DFT results

compound & case & method & remark & log10 of the rate of crossing the barrier through the sheet in s⁻¹ (from where it lands from above, 25 °C) & log10 of the prefactor for crossing the barrier through the sheet in s⁻¹ (from where it lands from above, 25 °C) & log10 of the rate of crossing the barrier through the sheet in s⁻¹ (from where it lands from above, 400 °C) & log10 of the prefactor for crossing the barrier through the sheet in s⁻¹ (from where it lands from above, 400 °C) \\
\hline
one selenium atom on free-standing monolayer hexagonal BN with a 21.8° tilt boundary made of pentagons and heptagons, with N–N bonds & faces of the relaxed defect differ, and one is labelled the upper face & transition-state theory on r²SCAN+rVV10 & not checked against measurements; bonds of the sheet break open; the atom probably desorbs more easily than it passes; rough, by a factor of ten or more; no tunnelling & -56.3 & 12.5 & -18.0 & 12.5 \\